Hf₂TaZrS₈ (P3m1, no. 156) by r2SCAN+rVV10 => V/N 21.7 Å3/atom
In₄AsSb₃ (R3m, no. 160) by PET-OMat-S (machine-learned potential) => V/N 34.8 Å3/atom